Calculated properties

Se substituting for P in Ti4N2PSb (space group P-6m2) (1 in 4) was studied in HISS, where its mean density of states in a window of roughly ±0.4 eV centred on EF equals 0.369 states/eV per atom.
YSc2Hf3C5N (space group P1) was studied in LDA, where its mean density of states in a window of roughly ±0.4 eV centred on EF equals 0.384 states/eV per atom.
Within LDA, PdIn2 (space group I4/mcm) is found to have a mean density of states in a window of roughly ±0.4 eV centred on EF of 0.422 states/eV per atom.
Nb6PtGe (space group Pm-3) was studied in r2SCAN+SOC, where its mean density of states in a window of roughly ±0.4 eV centred on EF equals 1.145 states/eV per atom.
Within HSE06, Ti3Rh2NiGaAl2 (space group Amm2) is found to have a mean density of states in a window of roughly ±0.4 eV centred on EF of 0.213 states/eV per atom.
Within HISS, a neutral C interstitial (C(i)) in NiCu11Sn4 (space group Pmm2) (32 atoms/cell) is found to have a mean density of states in a window of roughly ±0.4 eV centred on EF of 0.190 states/eV per atom.
A neutral Ir-on-Si antisite in SrIr2Si2 (space group I4/mmm) (45-atom cell) was studied in r2SCAN, where its mean density of states in a window of roughly ±0.4 eV centred on EF equals 0.341 states/eV per atom.
Cu substituting for Ni in SrNi2Ge (space group P63/mmc) (1 in 16) was studied in TM, where its mean density of states in a window of roughly ±0.4 eV centred on EF equals 0.609 states/eV per atom.
Substitutional Sn on the Al site (SnAl) in Heusler NbRu2Al (substitution level 1/8) was studied in mBEEF, where its mean density of states in a window of roughly ±0.4 eV centred on EF equals 0.334 states/eV per atom.
Within r2SCAN, substitutional Fe on the Cr site (Fe(Cr)) in V3Cr (space group P4/mmm) (substitution level 1/8) is found to have a mean density of states in a window of roughly ±0.4 eV centred on EF of 1.267 states/eV per atom.
Au5Cu (space group P-62m) was studied in N12, where its mean density of states in a window of roughly ±0.4 eV centred on EF equals 0.317 states/eV per atom.
Ta substituting for V in 1T-VS2 (space group P-3m1) (1 in 9) was studied in HSE06+D3(BJ), where its mean density of states in a window of roughly ±0.4 eV centred on EF equals 0.105 states/eV per atom, its spin polarisation in the vicinity of the Fermi level equals 80.29 %, its total spin moment ms of the cell equals 9.004 μB and its largest atomic spin magnetic moment equals 1.284 μB.
Substitutional Ge on the Al site (GeAl) in In5Al (space group Fmmm) (substitution level 1/4) was studied in r2SCAN, where its mean density of states in a window of roughly ±0.4 eV centred on EF equals 0.417 states/eV per atom.
Within MVS, InAu2Sb (space group Cm) (remark: doubtful) is found to have a mean density of states in a window of roughly ±0.4 eV centred on EF of 0.336 states/eV per atom.
Within HSE06, a neutral vacant Mg site (VMg) in SrMg2Ir4Si4 (space group I-42m) (33 atoms/cell) is found to have a mean density of states in a window of roughly ±0.4 eV centred on EF of 0.317 states/eV per atom.
Within WC, a neutral Rh-on-Ti antisite (RhTi) in TiRh7 (space group Fm-3m) (32 atoms/cell) is found to have a mean density of states in a window of roughly ±0.4 eV centred on EF of 1.132 states/eV per atom.
Within r2SCAN, substitutional Ge on the Si site (GeSi) (13-fold site) in Zr5Si4 (space group P63/mcm) (substitution level 1/16) is found to have a mean density of states in a window of roughly ±0.4 eV centred on EF of 0.480 states/eV per atom.
Within HSE06+D3(BJ), substitutional W on the Mo site (WMo) (next to 5 Se and 1 Te) in NbMo3Se7Te (space group P1) (substitution level 1/6) is found to have a mean density of states in a window of roughly ±0.4 eV centred on EF of 0.277 states/eV per atom.
Within BLYP, substitutional Cd on the Cu site (CdCu) (site 2 of 3) in dicopper trioxide (space group Cmmm) (substitution level 1/12) is found to have a mean density of states in a window of roughly ±0.4 eV centred on EF of 0.651 states/eV per atom, a spin polarisation in the vicinity of the Fermi level of -0.95 %, a total spin moment ms of the cell of 0.404 μB and a largest atomic spin magnetic moment of 0.023 μB.
YNi4Zn8 (space group C2/m) was studied in rMS-RPBEl, where its mean density of states in a window of roughly ±0.4 eV centred on EF equals 0.502 states/eV per atom.
Within HSE06, substitutional Fe on the Ru site (Fe(Ru)) in full-Heusler VRu2Ga (substitution level 1/16) is found to have a mean density of states in a window of roughly ±0.4 eV centred on EF of 0.050 states/eV per atom.
SrAg2GaGe (space group I4mm) was studied in HSE06, where its mean density of states in a window of roughly ±0.4 eV centred on EF equals 0.331 states/eV per atom.
Au2In3Sb (space group P-4m2) was studied in HSE06, where its mean density of states in a window of roughly ±0.4 eV centred on EF equals 0.321 states/eV per atom.
C49 titanium disilicide was studied in rev-vdW-DF2, where its mean density of states in a window of roughly ±0.4 eV centred on EF equals 0.285 states/eV per atom.